Calculated properties

Compound & System & Theory & Remark & Initial-state part of the Be 1s shift (relative to Be on B's site at charge -1) [eV] & Final-state (screening) part of the Be 1s shift (relative to Be on B's site at charge -1) [eV] \\
\hline
c-BN & S_N-Be_B pair, charge 0, atom: Be with 3 N at 1.61 Å and 1 S at 1.85 Å, part of the defect & r2SCAN ΔSCF & such values missed their lab check, which had only other elements; functionals differ on Be's initial-state shifts & 0.98 & -0.17 \\